Compound	Space group	Functional	Magnitude of the longitudinal piezoelectric coefficient d33 along c [pC/N]
half-Heusler ScPdSb	F-43m	r2SCAN, for one domain at 0 K	0.0
MnNa2O8Sn3	R3m, rhombohedral	r2SCAN, for one domain at 0 K	6.8
half-Heusler RuSbV	F-43m, cubic	r2SCAN, for one domain at 0 K	0.0